When the band of the antisymmetric Si-C stretch of CH3 bonded to Si (mixed with the rock of CH3 bonded to Si; 2 modes per cell) at the reacting site after the step Ge-H* + SiMe3(NMe2) → Ge-SiMe3* + HNMe2 on Ge(111) with a full monolayer of H in on-top sites (supercell cross-section 1.2 nm²) is calculated with rev-vdW-DF2 (remark: the product may have lower forms), the mean internuclear distance r of the bonds taking part in the stretch is 1.881 Å.
We ran r²SCAN on a lattice N atom given an initial recoil energy in GaN [P63mc] (hexagonal wurtzite lattice, struck atom bound to 4 gallium atoms, cell of 192 atoms at 0 K, a single 42.8 eV recoil in the [-0.79 -0.21 1 -0.34] direction, 40° from heading straight for a bonded atom, initial line of flight missing the gallium atom 1.5 Å ahead by 1.2 Å) (remark: not checked against measurements) and found that its maximum potential energy along the trajectory relative to the perfect crystal is 32.46 eV.
When the insertion TiBr4(g) + GeH2(g) → Ti(GeH2Br)Br3(g) is calculated with ωB97X-D3(BJ) (remark: the bond is only partly broken in the product), the partial charge on the product's titanium atom (Hirshfeld scheme) is 0.21 e and the partial charge on the product's germanium atom (Hirshfeld scheme) is 0.24 e.
We ran r2SCAN on PBEsol geometries on randomly distributed Zr_Sc substitutional defects in Al3Sc [Pm-3m] (defect-to-lattice-site ratio 2.9:100, corresponding to 12% of the scandium positions) and found that its density of states at the Fermi level is 0.29 states/(eV atom).
When an O vacancy with added H near the GeO2/Ge(001) interface (in the amorphous GeO2, 0.4 Å away from interface 1) is calculated with HSE (remark: one site in one model; the passivant doesn't stay bonded at the defect; not checked against measurements), the binding energy of H relative to an interstitial H 5.0 Å into the amorphous GeO2, EF at midgap of Ge (positive = bound) is 0.39 eV and the Eb (>0 bound) vs. interstitial H at 5.0 Å in a-GeO2, EF = E_CBM(Ge) is 0.54 eV.
We ran HSE06 ΔSCF on r2SCAN+rVV10 geometries on a C atom (bonded to 3 H and O; C-O 1.43 Å; one of 3 alike) of intact adsorbed Ti(OMe)4 on hydroxylated monoclinic HfO2(-111), with 2.3 terminal OH and 2.3 bridging OH per nm² (coverage 0.76 per nm²) (remark: not checked against measurements; a bond of the surface opens) and found that its core-level C 1s binding-energy shift (relative to C bonded to 3 H and O in gaseous Ti(OMe)4) is -0.10 eV.
When substitutional Pd on the Nb site in NbN [P-6m2] is calculated with PBEsol on r2SCAN geometries (remark: not checked against measurements), the defect formation energy of dissolved Pd, chemical potentials fixed by bulk Pd and bulk Nb is 3.85 eV.
When the etch step CF4(g) → CF3 (near the surface, with no covalent bond to it) + F (on 1 Cu), with the surface's Cu-Cu and Cu-Cu formed (CF4 breaking its C-F bond) on bare Cu2O(111) (1.24 nm² cell) is calculated with HSE06-D3(BJ)//r2SCAN+rVV10 (remark: not checked against measurements; the surface is metastable, as it has a lower form), the E_ads = E(surface + reactant) − E(surface) − E(reactant) is -0.18 eV.
We ran transition-state theory on HSE06-D3(BJ)//r2SCAN+rVV10 on the reaction O-H* + O-SnMe3* → (O)2SnMe2* + CH4 (later ligand exchange; following O-H* + SnMe4 → O-SnMe3* + CH4; the grafted Sn is bonded to one O of the surface) on hydroxylated rutile SnO2(110) with 4.7 terminal OH and 4.7 μ-OH per nm² (periodic surface cell, 1.29 nm²) (remark: r2SCAN+rVV10 missed its lab check on barriers; sensitive to the slab's thickness) and found that its log10 of the rate coefficient for crossing the barrier, in s⁻¹, at 100 °C is -3.4, its log10 of the rate coefficient for crossing the barrier, in s⁻¹, at 200 °C is 0.0, its log10 of the rate coefficient for crossing the barrier, in s⁻¹, at 300 °C is 2.1 and its log10 of the rate coefficient for crossing the barrier, in s⁻¹, at 400 °C is 3.6.
When the gas-phase dissociative ionization e⁻ + Co(NH2)(cod) → Co(NH2) + cod⁺ + 2 e⁻ (cod: 1,5-cyclooctadiene) is calculated with B2GP-PLYP-D3(BJ)//ωB97X-D3(BJ) (remark: not checked against measurements; spin-contaminated), the Eth (thermochemical, 0 K) is 10.45 eV.
When the Cl-doped (11-24)[1-100] symmetric tilt grain boundary in hcp Ru (areal solute density 1.55 atoms/nm²) is calculated with GGA-PBEsol (remark: the same calculation in r2SCAN missed its lab check), the segregation energy at the most favorable segregation site, referenced to the lowest-energy bulk Ru site (negative means segregation is favorable) is -1.93 eV.
We ran B3LYP-D4/C-PCM with no outer waters on aqueous [Mn(NH3)5(H2O)]³⁺ (octahedral, quintet) and found that its length of the O–H bond to the most positive H atom is 0.971 Å, its ZPE correction is 573.2 kJ mol⁻¹ and its CN_Mn is 6.
We ran HISS on a near-interface O vacancy in a-Al2O3/β-Ga2O3(-201) (in the amorphous Al2O3, 1.4 Å away from interface 1) (remark: one site in one model; shallow levels aren't counted; a lower structure may be missing) and found that its thermodynamically stable charge state with Fermi level at the valence band edge of β-Ga2O3 is 2 e and its equilibrium charge state for EF at EC of β-Ga2O3 is 0.00 e.
When dissociative electron capture by SbH2(NiPr2) in the gas phase giving SbH2 + NiPr2⁻ is calculated with r2SCAN-D4//ωB97X-D3(BJ) (remark: not checked against measurements), the Eth (thermochemical, 0 K) is 1.05 eV.
When interstitial In near the interface of amorphous Al2O3 on amorphous InGaZn4O7 (4.6 Å into the amorphous Al2O3 from interface 1, bonded to 5 O at charge +3, bonded to 1 Al + 3 O at charge +1) is calculated with HSE (remark: one site in one model), the net spin moment of the cell at charge +2 is 1 Bohr magnetons, the length of the shortest bond formed by the In atom, with O, charge state +2 is 2.078 Å, the IAO partial charge on In (charge state +2) is 0.99 e and the peak single-atom spin from Hirshfeld population analysis, on In, in the +2 charge state is 0.46 Bohr magnetons.
We ran GGA-PBEsol on a free-standing (10-10) slab, 2.98 nm thick, of Co [P63/mmc] (28-atomic-layer slab, Co-terminated on both sides with an unrelaxed first interlayer spacing of 0.71 Å) (remark: this method missed its lab check on elements' work functions) and found that its work function is 4.85 eV.
We ran HSE06 on r2SCAN geometries on an O atom (bonded to 3 Ga at 1.82 to 2.03 Å) in amorphous In-Ga-Zn-O (In:Ga:Zn = 1:4:1) (defect-free, melt-quenched sample 3) (remark: such values missed their lab check; a learned potential made the glass) and found that its C_Q (e²qQ/h) of ¹⁷O is 3.82 MHz.
When a Ga atom (with a share of the trapped electrons; neighbours O at 1.84, 1.90 and 2.18 Å; H at 1.84 Å; nearest metal Ga at 2.38 Å; 1.49 Å from the defect) at an O vacancy holding one H (charge -1; as H on metal; the missing O was bonded to 2 Ga and 1 Zn; nearest metals Ga at 1.5 Å, Ga at 1.7 Å, Zn at 2.3 Å, Ga at 3.2 Å and Ga at 3.3 Å) in amorphous In-Ga-Zn oxide (In:Ga:Zn = 1:3:2) is calculated with LAK on r2SCAN geometries (remark: such values missed their lab check; a learned potential made the glass; metals trap two of the electrons, and in HSE06 such forms are almost never as stable as charge +1; the sign means little, as η is near 1), the C_Q (e²qQ/h) of ⁷¹Ga is -22.5 MHz and the EFG asymmetry parameter η is 0.90.
When CrSi2 [P6222] (C40 structure, uniaxial tension along [2-1-10], all other stress components relaxed) is calculated with r²SCAN (remark: this method missed its lab check), the theoretical tensile strength, taken at the first true-stress peak is 34.7 GPa and the ideal strength normalized by Young's modulus is 0.083.
When a Ga atom (bonded to 4 O at 1.83 to 1.94 Å) in amorphous In-Ga oxide (In:Ga = 1:5) (defect-free, quenched sample 5) is calculated with HSE06 on r2SCAN geometries (remark: such values missed their lab check; a learned potential made the glass), the C_Q (e²qQ/h) of ⁷¹Ga is 20.1 MHz.
We ran HSE06 (partly with r2SCAN force constants) + T-matrix and Boltzmann transport on substitutional Cr on the Al site in zinc-blende AlAs (defect conc. 1E20/cm3, q = -1, 4 unpaired e⁻, excl. free-carrier scattering) (remark: the same calculation in r2SCAN missed its lab check on dopants that give free carriers; leaves out scattering by the defect's spin or reorientation; from a small supercell, whose images affect the defect strongly; the force constants are rough) and found that its ⟨τph-def⁻¹⟩ at 0.5 THz (mass difference only) is 0.0018 ns⁻¹, its ⟨τph-def⁻¹⟩ at 1 THz (mass difference only) is 0.034 ns⁻¹, its ⟨τph-def⁻¹⟩ at 1.5 THz (mass difference only) is 0.23 ns⁻¹, its ⟨τph-def⁻¹⟩ at 2 THz (mass difference only) is 1.3 ns⁻¹, its ⟨τph-def⁻¹⟩ at 3 THz (mass difference only) is 10 ns⁻¹ and its ⟨τph-def⁻¹⟩ at 4 THz (mass difference only) is 6.2 ns⁻¹.
When an O atom (neighbours Ga at 1.88 Å (which has 4 O), Zn at 1.97 Å (4 O), Zn at 2.01 Å (3 O), Zn at 2.03 Å (4 O); 3.19 Å from the defect) at an O vacancy (charge +2; the missing O was bonded to 2 Ga and 1 Zn; nearest metals Zn at 2.3 Å, Ga at 2.9 Å, Ga at 2.9 Å, Zn at 3.0 Å and Zn at 3.2 Å) in amorphous Ga-Zn-O with Ga:Zn = 1:5 is calculated with HSE06 on r2SCAN geometries (remark: such values missed their lab check; a learned potential made the glass; includes a lasting rearrangement of the glass), the C_Q (e²qQ/h) of ¹⁷O is 1.58 MHz and the EFG asymmetry parameter η is 0.47.
When amorphous La2O3 with one added Ir atom (ground-state site in each structural model, averaged over models) is calculated with r²SCAN (remark: not checked against measurements; a learned potential made the glass; charge or spin leaves the guest in some cells), the charge-state transition level (+1/0) referenced to the VBM is 2.54 eV.
When gaseous SiMe3(NHtBu) (name: (tert-butylamino)trimethylsilane) is calculated with binary-encounter-Bethe (BEB) theory on G0W0 levels//ωB97X-D3(BJ) (remark: not checked against measurements), the total electron impact ionisation cross-section at 70 eV is 27.6 Å², the total electron impact ionisation cross-section at 100 eV is 26.6 Å², the total electron impact ionisation cross-section at 200 eV is 20.7 Å², the total electron impact ionisation cross-section at 500 eV is 12.0 Å² and the total electron impact ionisation cross-section at 1000 eV is 7.21 Å².